Computed values

ordered Cd₀.₅Zn₀.₅S in P3m1, ordered P3m1 structure with 12% unlike-atom pairs by LDA → enthalpy of formation -0.7 eV per atom